Computed values

Crystal	Symmetry	Case	Theory	Remark	Result
H3Cu2O3Cl	R-3m	+2.4% (10-10) biaxial strain, out-of-plane dimension fixed	MACE-MPA-0 (machine-learned potential)	-	energy relative to the unstrained cell 4.096 meV/atom; mean in-plane stress, positive in tension 2.417 GPa
TaSi2C3	P3m1	(0001) biaxial strain, ε = -0.5%	PBEsol	-	volume 11.5 Å³/atom
ZrAsBr	-	sheet, +2.4% uniaxial strain in its plane, at right angles to a shortest lattice vector	PBE0@PBE	-	computed band gap 2.98 eV
VS2 (vanadium disulfide)	Pa-3	(001) biaxial strain, ε = -1%	revPBE	doubtful	density of states within about 0.4 eV of the Fermi level 0.920 states/eV per atom; spin polarisation near the Fermi level 47.66 %